First-principles data

Mg2MnH7 (magnesium manganese hydride) in Fmm2 by PBE → crystal density 2.49 g/cc, energy above the convex hull of competing phases 7 meV atom⁻¹, energy of cohesion 2.46 eV/atom
hafnium tungsten carbide HfWC$_{2}$ in P6$_{3}$/mmc, No. 194 by PBE → shear modulus G 212 GPa, Young's modulus 516 GPa
cesium hexabromopalladate(IV) in P$\bar{3}$m1, No. 164 by HSEsol → atomic volume 34.7 Å³/atom
potassium hexafluorostannate in P$\bar{3}$m1, No. 164 by DD-r2SCANH with spin-orbit coupling → E$_{g}$^dir − E$_{g}$ (DD-r2SCANH) 0.02 eV
cesium rubidium mercury chloride CsRbHgCl$_{4}$ in Ama2, No. 40 by r2SCAN+rVV10 → crystal density 3.93 g/cc, energy above the convex hull of competing phases 36 meV atom⁻¹, energy of cohesion 2.78 eV/atom
B$_{2}$SeS in R3m, No. 160 by r2SCAN → atomic volume 15.8 Å³/atom
Ca$_{2}$(CN$_{2}$)Cl$_{2}$ in C2/m, No. 12 by r2SCAN → bulk modulus 54 GPa
Ca$_{3}$(CO$_{2}$)(SO$_{4}$)$_{3}$ in C222, No. 21 by r2SCAN → atomic volume 12.9 Å³/atom